First-principles data

Q: What does GGA-PBE give for CdTe (space group P6422, #181)?
A: The formation energy is -0.4 eV per atom.
Experimentally, CdTe (zincblende, F-43m) has a formation enthalpy of -100.8 kJ/mol (300 K).

Q: What does GGA-PBE give for Na9(N3)I8 (space group Immm, #71)?
A: The formation energy is -1.0 eV per atom.